Ba3Cu2Si4(0 0 1) surface [C2/m, monoclinic], thickness t = 8.7 Å by r²SCAN => density of electronic states g(E) within roughly 0.2 eV on either side of the Fermi level 0.699 states/eV per atom
V5W4Ru, (101) thin film, roughly 9 Å in thickness, a {510} face of the cubic parent, outermost vanadium substituted with tantalum by MS-PBEl => density of electronic states g(E) within roughly 0.2 eV on either side of the Fermi level 0.861 states/eV per atom